NbAl₄ (R3̄m) | DFT-r2SCAN | volume 17 Å³ per atom